First-principles data

compound & case & functional & remark & result \\
\hline
gaseous In(OH)(Me-amd)2 & name: bis(N,N'-dimethylacetamidinato)(hydroxo)indium & ωB97M-V//ωB97X-D3(BJ) & - & In 5p share of the extra electron's orbital in the rearranged anion 35 %; In 5s share of the extra electron's orbital in the rearranged anion 33 %; N 2p share of the extra electron's orbital in the rearranged anion 10 %; O 2p share of the extra electron's orbital in the rearranged anion 10 %; share of the extra electron's orbital in the rearranged anion that lies outside the free atoms' occupied shells 5 %; root-mean-square radius of the extra electron's orbital in the rearranged anion 2.1 Å \\
(101)-oriented alpha-cristobalite SiO₂ with a silanol number of 4.9 OH/nm2 (all single silanols) & reaction O-H* + GaCl3 → O-GaCl2* + HCl (first ligand exchange), simulation cell of area 1.63 nm² & HSE06-D3(BJ)//r²SCAN+rVV10 with a CCSD(T) cluster correction & not checked against measurements & adsorption energy before reaction (negative if bound) -1.33 eV; reaction energy (from the separated reactants to the separated products) -0.67 eV; reaction energy (from the separated reactants to the adsorbed products, before desorption) -1.01 eV; desorption energy of the gaseous product 0.34 eV \\